Calculations on the reaction MoO2Cl2 → MoO2Cl* + Cl* at a full inhibitor layer of (dimethylamino)trimethylsilane (bound by SiMe3(NMe2) + H* → SiC3H9* + C2H7N; 2.5 per nm²), less one molecule per cell, on amorphous HfO2 surface with an OH density of 6.7 nm⁻² (1.19 nm² cell, gas at 10 Pa) with transition-state theory on rev-vdW-DF2//r2SCAN+rVV10 (remark: not checked against measurements; from a constrained structure, not a true saddle; one patch of a glass that a learned potential made; the product can fall back, so it assumes a further step that takes 1 s; with estimated vibrations) yield a log10 of the site-normalised net rate (s⁻¹) at 250 °C, parallel reactions not considered of -1.0, a log10 of the site-normalised net rate (s⁻¹) at 400 °C, parallel reactions not considered of -3.8 and a log10 of the site-normalised net rate (s⁻¹) at 550 °C, parallel reactions not considered of -5.6.
Calculations on the addition WO2Cl2(g) + SiH4(g) → WH(O)(SiH3O)Cl2(g) with ωB97X-D3(BJ) yield a d(Si–H) of the broken bond in the product of 4.31 angstrom, a MBO(Si···H) for the cleaved bond in the product of 0.00, an interatomic distance R(W-H) of the newly created bond in the product of 1.70 angstrom, a product Mayer bond order for the newly created W–H bond of 0.94, an interatomic distance R(Si-O) of the newly created bond in the product of 1.67 angstrom and a product Mayer bond order for the newly created Si–O bond of 0.98.